Si(110) slab with H atoms on the remaining surface sites, band of the Si-H stretch of SiH bonded to three Si (2 modes per cell) at the reacting site after the step SiH2Cl2(g) → SiH2Cl* + Cl* (at two bonded surface atoms (bare Ge and bare Ge)), 1.3 nm² supercell by DFT (PBEsol) (remark: not checked against measurements; the product may have lower forms; rough, from few k-points) -> integrated IR absorption intensity per cell, summed over both in-plane polarisations 35 km/mol
amorphous SiO2 surface model (OH coverage = 4.1 nm⁻²), band of the Si-H stretch of SiH2 bonded to two O (2 modes per cell) at the reacting site after the step O-H* + O-SiH3* → (O)2SiH2* + H2 (earlier: SiH3(NiPr2) binds at O-H and loses NiPr2 as HNiPr2), 1.5 nm² supercell by DFT (PBEsol) (remark: not checked against measurements; one small patch, and a learned potential made the glass; the product may have lower forms; rough, from few k-points) -> integrated IR absorption intensity per cell, summed over both in-plane polarisations 210 km/mol